compound & space group & system & theory & remark & electron effective mass m* [m0] \\
\hline
Ag$_{2}$TaNbO$_{6}$ & R3 & - & DFT (PBEsol) & - & 0.83 \\
GeTiO$_{4}$ & P312 & under biaxial strain of +1% in the (0001) plane & AM05 & - & 1.70 \\
In$_{3}$GaAl$_{2}$P$_{6}$ & P3m1 & [11-20], [0001] shear strain component = +3.38% & DFT-LDA & - & 0.12 \\
CdZnS$_{2}$ & P3m1 & under biaxial strain of +1% in the (0001) plane & DFT-LDA & - & 0.14 \\
Pb$_{4}$SSe$_{3}$ & Pmm2 & - & r2SCAN+rVV10 & - & 0.16 \\
MoSeTe & P-6m2 & - & DFT (PBE) & - & 0.72 \\
InGa$_{5}$P$_{3}$As$_{3}$ & P3m1 & - & DFT (PBE) & - & 0.04 \\
Ba$_{2}$HfPbO$_{6}$ & P4/mmm & - & DFT (PBE) & doubtful & 0.26 \\
Al$_{4}$AsSb$_{3}$ & I-42m & under biaxial strain of +2.4% in the (001) plane & SCAN & - & 0.22 \\
tungsten sulfoselenide & - & two-dimensional crystal, uniaxial Δa/a$_{0}$ = +2.25%, with a the shortest lattice vector & DFT (PBE) & - & 0.31 \\
Pb2ZrSnO6 & Pmm2 & - & vdW-DF-cx & - & 0.37 \\
Ba3Ti2SnO9 & Cmm2 & - & DFT (PBEsol) & doubtful & 1.12 \\